CsRbKScH₆ (F-43m, No. 216); AM05 (remark: doubtful: it includes the strain energy of another functional's geometry); mixing enthalpy with respect to Fm-3m Rb₂KScH₆ and Fm-3m Cs₂KScH₆ 0.786 meV/atom